Formula, Symmetry, System, Theory, Frequency below which phonons contribute 50% of κ_L [1/cm], Frequency below which phonons contribute 90% of κ_L [1/cm]
Ti2Pt2AlSb, I-42d, at 600 K, r²SCAN, 51, 105
tetragonal Ba4In2S5Te2, P4/mbm, at 300 K, r2SCAN+rVV10, 34, 84
GdFeO3-type monostrontium ruthenate, -, at 300 K, r²SCAN, 72, 357
monoclinic AsCaP, Pm, at 600 K, r²SCAN, 60, 148
orthorhombic GeTe4Zr, Cmc21, at 300 K, r2SCAN+rVV10, 36, 71
orthorhombic gallium orthovanadate, Cmcm, at 600 K, r²SCAN, 79, 271
monoclinic magnesium dititanate, C2/c, at 300 K, r²SCAN, 92, 262
hexagonal BDy3O9W, P63, at 600 K, r²SCAN, 47, 260
Ba3Fe3NbSi2O14, P321, at 600 K, r2SCAN+U, 45, 255
monoclinic GdMoN3, C2/c, at 600 K, r²SCAN, 49, 211
monoclinic AgBa2O8P2, C2/m, at 300 K, r²SCAN, 44, 118
Sr6YSc(BO3)6, R-3, at 600 K, r²SCAN, 53, 250